{"formula": "thermal ALD of NbSi2 on Si-terminated NbSi2(10-12) from NbCp(CO)4, then SiCl4, then H2", "case": "doses: 10 Pa for 2 s then 100 Pa for 10 s then 100 Pa for 10 s, with 5 s purges", "xc": "a mean-field microkinetic model on RPBE//rev-vdW-DF2 (worse than guessing on published processes)", "remark": "this model missed its lab check; the model has no sink for the precursor's carbon, so any that stays limits growth; saturation is unsure, as dense layers rebuild the surface; no growth of NbSi2; that may be false, as this functional puts deposition too far uphill", "net Nb growth per cycle at 100 °C [atoms/nm²]": 0.00, "net Si growth per cycle at 100 °C [atoms/nm²]": 0.00, "net Nb growth per cycle at 200 °C [atoms/nm²]": 0.00, "net Si growth per cycle at 200 °C [atoms/nm²]": 0.00, "net Nb growth per cycle at 300 °C [atoms/nm²]": 0.00, "net Si growth per cycle at 300 °C [atoms/nm²]": 0.00}
{"formula": "CHOH adsorbed on Al-terminated Al3Ta(110)", "xc": "r²SCAN+rVV10//rev-vdW-DF2", "remark": "the same calculation in rev-vdW-DF2 missed its lab check", "ΔEf (vs. CH4(g), H2O(g), H2(g)) [eV]": 1.93}
{"formula": "W(110) (clean surface)", "case": "reaction MoCp2H2 → MoH(C5H5)2* + H* (MoCp2H2 = bis(cyclopentadienyl)dihydridomolybdenum) at a full inhibitor layer of butanethiol (bound by BuSH → C4H9* + S* + ½ H2; 2.7 per nm²), less one molecule per cell,, 1.48 nm² cell", "xc": "rev-vdW-DF2//r²SCAN+rVV10", "remark": "not checked against measurements; its electronic state is in doubt; the inhibitors move aside, over an unknown barrier", "energy of the transition state with respect to the separated reactants [eV]": -1.98, "energy barrier with respect to the adsorbed state [eV]": 0.50, "change in transition-state energy on inhibition, inhibited minus uninhibited, most favourable site on each surface [eV]": 2.49}
{"formula": "dissociative electron attachment to gas-phase GaH3(THF) yielding H and GaH2(THF)⁻ as a loosely bound ion–neutral complex", "case": "thf: tetrahydrofuran", "xc": "CCSD(T)//ωB97X-D3(BJ)", "remark": "not checked against measurements", "thermochemical threshold at 0 K [eV]": 2.68}
{"formula": "gaseous Ir(OAc)⁻", "case": "doublet, rearranged, anion of: (acetato)iridium", "xc": "r²SCAN-D4//ωB97X-D3(BJ)", "remark": "a ground state's spin is unsure", "E_elec(S = 3/2) − E_elec(S = 1/2) [eV]": -0.02}
{"formula": "Mg(0001) substrate with a pseudomorphic V coating", "xc": "r²SCAN+rVV10", "minor principal misfit strain against its own bcc (110) (+ tensile, − compressive) [%]": 6.8, "major principal misfit strain vs its own bcc (110) (positive = tensile) [%]": 30.8, "biaxial misfit strain relative to fcc (111) at equal atomic volume (tensile positive) [%]": 19.9}
{"formula": "the reaction Ti(NH2)Br4* → Ti(NH)Br4* + H* on N/Ti-terminated TiN(100)", "xc": "RPBE//rev-vdW-DF2", "remark": "this method puts whole depositions too far uphill", "reaction energy at infinite separation of the adsorbed species [eV]": 0.74}
{"formula": "In2CuCa", "sg": "Cmcm, no. 63", "case": "r2SCAN structure, axes a < c < b", "xc": "PBEsol + Boltzmann transport with a constant mean free path", "remark": "the same calculation in r2SCAN missed its lab check", "1/(e·abs(mean RH)) at 295 K [×10²² cm⁻³]": 6.36, "Hall mobility μH at 295 K per nanometer of mean free path [cm² V⁻¹ s⁻¹]": 0.519}
{"formula": "InGaZnO4 (R3m) with Ge on 11.1% of the Zn sites (1.4×10²¹ cm⁻³)", "case": "crystal with Ga and Zn in separate layers, periodic array of neutral dopants, at the undoped r2SCAN lattice, no spin-orbit coupling", "xc": "HSE06 on r²SCAN geometries", "remark": "this method missed its lab check", "Burstein–Moss shift of the undoped host at the same electron concentration in the rigid-band approximation [eV]": 1.902, "optical effective mass m*_opt from rigidly filling the undoped host's conduction band with as many electrons [m0]": 0.619, "bare plasma frequency ωp of the pristine host under rigid-band n-type doping to the same carrier density [eV]": 2.46}
{"formula": "V–Ag pair (neutral atoms, isolated)", "case": "lowest electronic state found, head-on collision, by centre-of-mass energy", "xc": "scalar-relativistic LDA", "remark": "not checked against measurements", "turning-point distance for a collision energy of 1000 eV [Å]": 0.600, "turning-point distance for a collision energy of 3000 eV [Å]": 0.4163}
{"formula": "amorphous InGaO_x (In/Ga = 3/1)", "case": "In atom (bonded to 5 O at 2.07 to 2.32 Å) (the higher in coupling of 2 such), defect-free, quenched sample 4", "xc": "r²SCAN with semicore states", "remark": "such values missed their lab check, which had only other elements; a learned potential made the glass", "¹¹⁵In NQCC (C_Q) [MHz]": 440}
{"formula": "gas-phase reaction Mo(cyclo[CH2CHCHCHCHCHCH])(CO)2 + SiH3NHSiH3 → MoH(cyclo[CH2CHCHCHCHCHCH])(N(SiH3)2)(CO)2", "case": "second reactant: a molecular model of an imide bridge; surface modeled: silicon nitride", "xc": "ωB97X-D3(BJ)", "r(H···N) in the product (cleaved bond) [Å]": 3.59, "residual H···N Mayer bond order in the product after cleavage of that bond": 0.00, "interatomic distance R(Mo-H) of the newly created bond in the product [Å]": 1.69, "BO_Mayer(Mo–H) of the new bond in the product": 0.80, "interatomic distance R(Mo-N) of the newly created bond in the product [Å]": 2.17, "BO_Mayer(Mo–N) of the new bond in the product": 0.69}
{"formula": "clean Ge(001)-(2×1)", "case": "reaction NH3(g) → NH2* + H* (dissociative adsorption) at the two atoms of one dimer (bare Ge and bare Ge), 2.56 nm² cell", "xc": "transition-state theory on r²SCAN+rVV10", "remark": "this method missed its lab check on barriers", "log10 of the rate in s⁻¹ per unoccupied site for gas-phase reactant at 1 Torr crossing the barrier at 300 °C": 1.6, "log10 of the rate in s⁻¹ per unoccupied site for gas-phase reactant at 1 Torr crossing the barrier at 400 °C": 1.7, "log10 of the rate in s⁻¹ per unoccupied site for gas-phase reactant at 1 Torr crossing the barrier at 500 °C": 1.8, "log10(k/s⁻¹) from the adsorbed state at 300 °C": 2.0, "log10(k/s⁻¹) from the adsorbed state at 400 °C": 3.5, "log10(k/s⁻¹) from the adsorbed state at 500 °C": 4.6}
{"formula": "bare (-111) surface of monoclinic HfO2", "case": "C atom (in C6H18HfN3; bonded to 3 H and N; one of 6 alike) of the adsorbed product of the step Hf(NMe2)4 → Hf(NMe2)3* + NMe2*, coverage 0.76 per nm²", "xc": "HSE06 ΔSCF on r²SCAN+rVV10 geometries", "remark": "its lab check passed, but had no case like this; the product may have lower forms", "C 1s binding energy (referenced to the vacuum level of the adsorbate-free surface, calibrated to one measured line) [eV]": 291.00}
{"formula": "diamond cubic Si", "sg": "Fd-3m", "case": "interstitial Mn, charge 0, spin 3/2, about C3v symmetry, nucleus: Si with 4 Si at 2.36 to 2.42 Å and 1 Mn at 2.70 Å, 2.7 Å from the atom with the most spin, mean of 3 alike", "xc": "r²SCAN on HSE06 geometries", "remark": "the isotropic part lacks core polarization", "²⁹Si a_iso [MHz]": -2.61, "²⁹Si dipolar hyperfine coupling T (A∥ = a_iso + 2T) [MHz]": -1.78}
{"formula": "bare Cu(111)", "case": "ordered monolayer of the alcohol C8H18O (R-OH → RO* + ½ H2, R = octyl)", "xc": "optB88-vdW on rev-vdW-DF2 geometries", "remark": "this kind of calculation missed its lab check", "energetically most favorable coverage on a per-molecule basis (out of 3.64, 4.55 and 5.21) [molecules/nm²]": 3.64}
{"formula": "L12 AlZr3", "xc": "r²SCAN + Boltzmann transport with electron-phonon scattering", "remark": "this method missed its lab check", "ρph(295 K) [μΩ·cm]": 36.0, "phonon-limited electron mean free path at 295 K, calculated as ρλ divided by the phonon-limited resistivity [nm]": 4.07}
{"formula": "Sn–Bi pair (neutral atoms, isolated)", "case": "lowest electronic state found, relative to the separate atoms", "xc": "scalar-relativistic Hartree-Fock", "remark": "not checked against measurements", "pair potential V(r) at r = 0.9 Å [eV]": 587.5, "pair potential V(r) at r = 1 Å [eV]": 375.4, "pair potential V(r) at r = 1.1 Å [eV]": 240.6}
{"formula": "monoclinic gallium oxide", "case": "chlorine diffusing interstitially, path: the lowest for long-range travel along one line, charge -1", "xc": "r²SCAN", "remark": "a rival form or path lies close; not checked against measurements", "migration barrier at a hydrostatic volumetric strain of -1.5% [eV]": 0.208, "migration barrier at a hydrostatic volumetric strain of +1.5% [eV]": 0.207, "hopping barrier for (001) biaxial strain of -2% [eV]": 0.256, "hopping barrier for (001) biaxial strain of +2% [eV]": 0.180, "Em under [100] uniaxial stress at -1% strain [eV]": 0.182, "Em under [100] uniaxial stress at +1% strain [eV]": 0.235}
{"formula": "tantalum carbide", "sg": "Fm-3m, no. 225", "case": "manganese atom occupying a tantalum lattice site (MnTa), rich limits set by the pure elements or spontaneous vacancies, ignoring other compounds", "xc": "optB86b-vdW on r²SCAN geometries", "remark": "not checked against measurements", "Mn impurity formation energy in the Ta-rich limit, referenced to bulk Mn [eV]": 1.55, "Mn impurity formation energy in the C-rich limit, referenced to bulk Mn [eV]": 0.95}
{"formula": "polar Pca2₁ HfO2 containing Gd on 12.5% of cation sites together with compensating O-site vacancies on 3.12% of O sites", "case": "stress-free, one quasi-random Hf28Gd4O62 cell, uniform polarization reversal with the polar and spacer layers swapping roles", "xc": "r²SCAN", "remark": "not checked against measurements", "polarization switching barrier [meV per formula unit]": 50.0, "ΔE between final and initial polarization states, E_final − E_initial, with dopants kept on their original sites [meV per formula unit]": 43.5, "ferroelectric polarization Ps along c, half of the total reversal 2P_s [μC/cm2]": 41.1}
{"formula": "CHC(a) → CH(a) + C(a) on Ru(0001) precovered with 3.9 × 10¹⁴ O atoms/cm²", "case": "1.02 nm² cell", "xc": "harmonic transition-state theory on r²SCAN+rVV10//rev-vdW-DF2", "remark": "the same calculation in rev-vdW-DF2 missed its lab check on clean surfaces' barriers", "base-10 logarithm of the forward reaction rate constant in s⁻¹ at 200 °C": -0.6, "base-10 logarithm of the forward reaction rate constant in s⁻¹ at 300 °C": 1.7, "base-10 logarithm of the forward reaction rate constant in s⁻¹ at 400 °C": 3.4, "log10 of the reverse rate constant in s⁻¹ at 300 °C, per site at unit coverages": 4.2}
{"formula": "gas-phase ligand exchange Ir(acac)(CO)2 + SiH3N(CH3)2 → Ir(N(CH3)2)(CO)2 + SiH3OC(CH3)(CHC(CH3)(O))", "case": "acac: acetylacetonate", "xc": "ωB97M-V//ωB97X-D3(BJ)", "remark": "not checked against measurements; a far lower saddle may exist", "H(TS) − ΣH(isolated starting reactants) at 298 K for step 2 of 2 on the singlet path [kJ/mol]": 75.5}
{"formula": "Σ7 (321)[-111] symmetric tilt grain boundary in L12 Al3Sc", "xc": "r²SCAN", "remark": "not checked against measurements", "excess energy of the grain boundary per unit area [J m-2]": 1.118, "interface excess volume per area [Å]": 0.48}
{"formula": "step in which adsorbed MoO(OH)I2 and adsorbed H react to give adsorbed MoOI2 and adsorbed H2O on Mo(321)", "xc": "harmonic transition-state theory on rev-vdW-DF2", "remark": "this method missed its lab check on barriers; a bond is so stretched that an adsorbate may be little more than its pieces; the path may rise further; the barrier may be far too high, as the path may not begin at the reactant's lowest pose; only an estimate, as no saddle converged", "200 °C forward rate constant per site at unit coverages, log10(k/s⁻¹)": -6.8, "300 °C forward rate constant per site at unit coverages, log10(k/s⁻¹)": -3.3, "400 °C forward rate constant per site at unit coverages, log10(k/s⁻¹)": -0.9, "log10 of the reverse rate constant in s⁻¹ at 300 °C, per site at unit coverages": 6.0}
{"formula": "gas-phase dissociative ionization e⁻ + iPrOH → (CH3)2COH⁺ + H + 2 e⁻", "case": "parent molecule: isopropanol", "xc": "B2GP-PLYP-D3(BJ)//ωB97X-D3(BJ)", "remark": "this method's mean absolute error is over its lab check's limit", "thermochemical threshold at 0 K [eV]": 9.99}
{"formula": "vacant Si site near the SiO2/4H-SiC interface, SiO2 on both polar faces", "case": "0.7 Å into the 4H-SiC from interface 1, the Si face, (0001), of 4H-SiC against SiO2, at a site bonded to 3 C + 1 O", "xc": "TASK", "remark": "one site in one model; a metastable level in HSE06; the defect moves or rebonds away from this site; includes a wider rearrangement of the stack; its rebonding leaves an atom further out short of a bond; a broken-symmetry spin state; the same calculation in HSE06 missed its lab check", "(0/-1) charge transition level above the VBM of 4H-SiC [eV]": 1.40}
{"formula": "a shorted capacitor of polar (Pca21) Hf0.5Zr0.5O2 (001) between Ti-ended TiN(111) electrodes", "case": "8 cation planes thick, ordered alloy, rock-salt TiN strained to fit the film, abrupt single-domain model, polarization counted from cubic fluorite, with 1/2 F added for each outermost cation at its top interface, polarized away from the top interface", "xc": "RPBE on r²SCAN+rVV10 geometries", "remark": "the same calculation in HSE06 missed its lab check", "φBn at the interface where P points from the electrode into the film [eV]": 0.49, "Schottky barrier for electrons ΦBn (P toward the contact) [eV]": 0.47, "p-type Schottky barrier with polarisation pointing away from the interface [eV]": 3.64, "p-type SBH (polarization into the interface) [eV]": 3.66}
{"formula": "clean Si(001)-2×1 with one C atom at the nearest top-layer site of the same type, not bonded to the site", "case": "reaction GeH4(g) → GeH3* + H* (dissociative adsorption) at the two atoms of one dimer (bare Si and bare Si), 2.36 nm² cell", "xc": "transition-state theory on RPBE//r²SCAN+rVV10", "remark": "r2SCAN+rVV10 missed its lab check on barriers", "log10 of the rate in s⁻¹ per unoccupied site for gas-phase reactant at 1 Torr crossing the barrier at 400 °C": 0.5, "log10 of the rate in s⁻¹ per unoccupied site for gas-phase reactant at 1 Torr crossing the barrier at 600 °C": 1.1, "log10 of the rate in s⁻¹ per unoccupied site for gas-phase reactant at 1 Torr crossing the barrier at 800 °C": 1.5, "log10 of the rate in s⁻¹ per unoccupied site for gas-phase reactant at 1 Torr crossing the barrier at 1000 °C": 1.8}
{"formula": "amorphous 2:1:1 indium-gallium-zinc oxide", "case": "Ga atom (bonded to 4 O; 3.86 Å from the defect) at interstitial H (charge -1; as H on metal; nearest metals In at 1.8 Å, Zn at 2.0 Å, In at 2.8 Å, In at 2.9 Å and Ga at 2.9 Å)", "xc": "HSE06 on r²SCAN geometries", "remark": "such values missed their lab check; a learned potential made the glass; usually not the lowest form at this charge", "gallium-71 quadrupolar coupling C_Q [MHz]": 11.6}
{"formula": "gas-phase dissociative electron attachment e⁻ + Ti(NMe2) → Ti + NMe2⁻", "xc": "PBE0-D3(BJ)//ωB97X-D3(BJ)", "remark": "not checked against measurements; a ground state's spin is unsure", "thermochemical threshold at 0 K [eV]": 2.70}
{"formula": "W_Si in CoSi2(111) (Si-terminated, top-plane site)", "case": "W relaxes off the site", "xc": "r²SCAN+rVV10 on rescaled rev-vdW-DF2 geometries", "remark": "the same calculation in rev-vdW-DF2 missed its lab check on pure metals; the thin clean slab is slightly more stable with its upper planes slid", "W-for-Si substitution energy vs. solid tungsten and silicon [eV]": 1.50, "segregation energy relative to the equivalent site 6.1 Å below the surface (negative if this site is favored) [eV]": 0.53}